Computed values

Ca15CoS16 (space group #139) by r²SCAN, from the elastic constants → polycrystalline P-wave velocity VP 6.67 km s⁻¹, polycrystalline shear wave velocity vs 3.99 km s⁻¹, θD from the elastic constants Cij 463 K